Calculated properties

A two-dimensional crystal of CrBi2S2Te2 (ε_biax = +4.5% in plane) was studied in DFT-PBEsol, where its electronic DOS in a window of about ±0.2 eV centered on the Fermi energy equals 0.535 states/eV per atom, its spin polarization near the Fermi level equals 98.71 % and its largest on-site spin moment equals 3.381 μ_B.

Within GFN1-xTB (tight binding), MoTiS4 in Cmmm is found to have an electronic DOS in a window of about ±0.2 eV centered on the Fermi energy of 1.373 states/eV per atom.